* trigonal YOF, Co substitutional on Y: DFT-HSE06 (remark: less sure for a partly filled d or f shell; the host's gap may be too narrow; this method missed its lab check) (0/+1) charge transition level above the VBM 1.06 eV, (0/+1) charge transition level below the CBM 5.58 eV, (−1/0) charge transition level above the VBM 2.48 eV, (−1/0) charge transition level below the CBM 4.16 eV, (−2/−1) charge transition level above the VBM 5.48 eV, (−2/−1) charge transition level below the CBM 1.16 eV
* α-Al2O3, F substitutional on O next to a Hf substitutional on Al, charge-state-specific ground-state geometry: DD-r²SCAN (remark: its two charges lie on unlike sites or axes; not checked against measurements) (−1/0) charge transition level above the VBM 7.73 eV, pressure coefficient of ε(0/-1) − E_V -18 meV/GPa, pressure coefficient of the (0/-1) transition level relative to the conduction band, as depth below the CBM 68 meV/GPa
* rhombohedral BaTiO3, La substitutional on Ba: DFT-HSE06 (remark: not converged with the cell's size; less sure for a partly filled d or f shell; the host's gap is unsure; this method missed its lab check) (0/+1) charge transition level above the VBM 3.67 eV, (0/+1) charge transition level below the CBM 0.49 eV
* GaAl7N8 (Cm), Pb on Ga's site, an ordered alloy: G0W0 from r²SCAN + r²SCAN relaxation energies (remark: spin-orbit coupling matters here, and is left out; the host's gap may be too narrow; not converged with the cell's size; not checked against measurements) (0/+1) charge transition level above the VBM 3.70 eV, (−1/0) charge transition level above the VBM 3.94 eV
* interstitial O in amorphous In-Ga-Zn oxide (In:Ga:Zn = 1:3:2), at a site where it rests at charge 0 as a peroxide ion, with O bonded to Ga at 1.88 Å, Zn at 2.05 Å, and O bonded to Zn at 2.13 Å, In at 2.21 Å: DFT-HSE06 (remark: a learned potential made the glass; not checked against measurements, and a related check on crystals missed; one site in one model; includes a lasting rearrangement of the glass) (−2/0) charge transition level above the VBM 1.73 eV
* wurtzite AlN (P63mc), interstitial N, net spin 1 μB at charge 0 and 0 μB at charge -1: DFT-r2SCAN (remark: this method missed its lab check) (−1/0) charge transition level above the VBM 2.13 eV, (−1/0) charge transition level below the CBM 2.77 eV
* cassiterite (SnO2), In substitutional on Sn next to a Sb substitutional on Sn, charge-state-specific ground-state geometry: DD-r²SCAN (remark: not checked against measurements) (0/+1) charge transition level above the VBM 0.89 eV, pressure coefficient of ε(+1/0) − E_V -7 meV/GPa, pressure coefficient of the (+1/0) transition level relative to the conduction band, as depth below the CBM 60 meV/GPa
* 4H-SiC (P63mc), C antisite on the Si site next to a Mg substitutional on Si, both on k sites of Si, spin moment 1 μB in charge state -1 and 0 μB in charge state -2: DFT-r2SCAN (remark: this method missed its lab check) (−2/−1) charge transition level above the VBM 1.20 eV, (−2/−1) charge transition level below the CBM 1.41 eV
* BN (F-43m), Br substitutional on N: r²SCAN with HSE06 band edges (remark: a charge may not be stable; the host's gap may be too narrow) (−1/0) charge transition level above the VBM 5.75 eV, (−1/0) charge transition level below the CBM 0.04 eV
* monoclinic HfO2, Sn substitutional on Hf next to Li in an interstitial position, charge-state-specific ground-state geometry: DFT-r2SCAN (remark: not checked against measurements) (−1/+1) charge transition level above the VBM 3.56 eV, pressure coefficient of ε(+1/-1) − E_V 44 meV/GPa, pressure coefficient of the (+1/-1) transition level relative to the conduction band, as depth below the CBM -39 meV/GPa
* zeta-Nb2O5, Gd substitutional on Nb: r²SCAN with HSE06 band edges (remark: the host's gap is unsure; the carriers probably lie mostly on the host's atoms; 4f levels left out) (−2/0) charge transition level above the VBM 1.33 eV
* diamond cubic Si, Sn on a lattice site next to Ni in an interstitial position, M_tot = 1 μ_B at q = +1, M_tot = 0 μ_B at q = 0: HISS (remark: the pair isn't bound at some charges; this method missed its lab check) (0/+1) charge transition level above the VBM 0.40 eV, (0/+1) charge transition level below the CBM 1.02 eV
* ZrO2 (Pca21), interstitial Fe: r²SCAN with HSE06 band edges (remark: a lower state may be missing; less sure for a partly filled d or f shell; a charge may not be stable; the host's gap may be too narrow) (0/+1) charge transition level above the VBM 4.05 eV, (0/+1) charge transition level below the CBM 1.45 eV, (−1/0) charge transition level above the VBM 4.18 eV, (−1/0) charge transition level below the CBM 1.32 eV
* MgAl2O4 spinel (Fd-3m), interstitial W: DFT-HSE06 (remark: a lower state may be missing; the guest may have taken a host atom's site; spin-orbit coupling matters here, and is left out; less sure for a partly filled d or f shell; the host's gap may be too narrow; this method missed its lab check) (+4/+5) charge transition level above the VBM 1.87 eV, (+4/+5) charge transition level below the CBM 5.31 eV
* hafnon (HfSiO4), Bi substitutional on Si: DD-RSH-CAM (remark: spin-orbit coupling matters here, and is left out; an unsure finite-size correction; the carriers may be the host's own; a charge may not be stable; this method missed its lab check) (−5/−4) charge transition level above the VBM 8.06 eV, (−5/−4) charge transition level below the CBM 0.83 eV
* GaAlSb2 (P-4m2), Ta in an interstitial position, atomically ordered alloy: r²SCAN+rVV10 with HSE06 band edges (remark: a lower state may be missing; spin-orbit coupling matters here, and is left out; less sure for a partly filled d or f shell) (+1/+2) charge transition level above the VBM 0.48 eV, (+1/+2) charge transition level below the CBM 0.61 eV, (0/+1) charge transition level above the VBM 0.80 eV, (0/+1) charge transition level below the CBM 0.29 eV
* ferroelectric LiTaO3 (R3c), Ni substitutional on Ta: G0W0 from r²SCAN + r²SCAN relaxation energies (remark: less sure for a partly filled d or f shell; the carriers may be the host's own; a charge may not be stable; the host's gap is unsure; not converged with the cell's size; not checked against measurements) (+2/+3) charge transition level above the VBM 0.88 eV
* rock-salt PbSe (Fm-3m), Bi on Se's site: r²SCAN+rVV10 with HSE06 band edges + a hydrogenic model with r²SCAN's band mass (remark: spin-orbit coupling matters here, and is left out; this method missed its lab check) (−1/0) charge transition level above the VBM 0.00 eV, (−1/0) charge transition level below the CBM 0.72 eV
* Sc_ad on free-standing ML 2H-MoTe2: dielectric-dependent range-separated hybrid r²SCAN (remark: the same atoms are lower as another defect; such values missed their lab check) (0/+1) charge transition level above the VBM 1.34 eV, (0/+1) charge transition level below the CBM 0.57 eV, ε(+1/0) vs. vacuum -4.06 eV, (−1/0) charge transition level above the VBM 1.65 eV, (−1/0) charge transition level below the CBM 0.26 eV, ε(0/-1) vs. vacuum -3.75 eV
* InGaZnO4 (P2/m), W substitutional on In next to a native O interstitial, cation-ordered model, 6-fold O-coordinated In site, mean neighbour distance 2.19 Å, spin moment 0 μB at charge +3 and 1 μB at charge +2, higher-energy local minimum at charge +3: HISS (remark: one charge is never the lowest (negative U); this method missed its lab check) (+2/+3) charge transition level above the VBM 2.36 eV, (+2/+3) charge transition level below the CBM 1.68 eV
* HfZrO4 (P-1), Ca on Zr's site, an ordered alloy: DFT-HSE06 (remark: the host's gap may be too narrow) (0/+1) charge transition level above the VBM 0.87 eV, (0/+1) charge transition level below the CBM 4.58 eV, (−2/0) charge transition level above the VBM 1.26 eV, (−2/0) charge transition level below the CBM 4.19 eV
* galena (PbS) (Fm-3m), Gd on Pb's site: r²SCAN+rVV10 with HSE06 band edges + a hydrogenic model with r²SCAN's band mass (remark: spin-orbit coupling matters here, and is left out; this method missed its lab check; 4f levels left out) (0/+1) charge transition level above the VBM 0.80 eV, (0/+1) charge transition level below the CBM 0.00 eV
* an extra Ge atom in amorphous Si2N2O, mean over cells' lowest sites: r²SCAN+rVV10 on r²SCAN geometries (remark: not checked against measurements; a learned potential made the glass; the guest binds to a flaw of the glass in some cells) (0/+2) charge transition level above the VBM 1.00 eV
* cubic Sc2O3, Al substitutional on Sc next to an O-site vacancy, charge-state-specific ground-state geometry: DFT-r2SCAN (remark: not checked against measurements) (0/+1) charge transition level above the VBM 3.65 eV, pressure coefficient of ε(+1/0) − E_V -3 meV/GPa, pressure coefficient of the (+1/0) transition level relative to the conduction band, as depth below the CBM 11 meV/GPa